{"compound": "amorphous InGaZnO4 with 6.9 OH per nm²", "system": "surface In atom (bonded to 4 O; 4.3 Å below the adsorbate-free surface's top heavy atom) beside the adsorbed product of the step O-H* + O-AlMe(OiPr)* → (O)2Al(OiPr)* + CH4 (earlier: AlMe2(OiPr) monomer binds at O-H and loses Me as CH4), coverage 0.86 per nm²", "method": "HSE06 ΔSCF on r2SCAN+rVV10 geometries", "remark": "its lab check passed, but had no case like this; one small patch, and a learned potential made the glass; the surface is metastable, as it has a lower form; the product may have lower forms", "In 3d5/2 BE shift from the substrate signal [eV]": -0.08}
{"compound": "α-beryllium monoxide", "system": "Be vacancy, net magnetization 2 μB (q = 0), 1 μB (q = -1)", "method": "HISS", "remark": "such values missed their lab check", "vertical transition energy for radiative electron capture, initial charge state 0 [eV]": 7.09, "Franck-Condon photoionization energy for electron release from charge -1 [eV]": 9.85, "vertical PL energy, valence band hole captured by the defect at q = -1 [eV]": 0.99, "E_abs for hole photoemission to the valence band from q = 0 (vertical) [eV]": 3.76}
{"compound": "α-cristobalite SiO2(101) with 4.9 single silanols per nm²", "system": "band of the Si-O stretch of O bonded to Hf and Si (mixed with the Hf-O stretch of O bonded to Hf and Si; one mode per cell) at the reacting site after the step O-HfI3* + H → O-HfI2* + HI (earlier: HfI4 binds at O-H and loses I as HI), 1.6 nm² cell", "method": "DFT-PBEsol", "remark": "the product may have lower forms", "mean length of the bonds involved in the stretch [Å]": 1.622}
{"compound": "Si (elemental silicon)", "space_group": "Fd3̄m, cubic", "system": "tantalum replacing silicon at the Shockley partial of 30° character, Burgers vector 1/6⟨112⟩, line along ⟨110⟩, glide plane (111), core structure: glide set, with its core atoms paired along the line, one defect per 15.4 Å of line", "method": "HSE06 on r2SCAN geometries", "remark": "not checked against measurements", "most stable charge state at the dislocation core with the Fermi level at mid-gap [e]": 1, "most stable charge state in the bulk with the Fermi level at mid-gap [e]": 0.00, "+1/0 charge-state transition energy at the dislocation core, referenced to the bulk valence band edge [eV]": 0.65, "ε(+1/0) − E_VBM in the bulk [eV]": 0.36, "ε(0/-1) − E_VBM in the bulk [eV]": 0.81}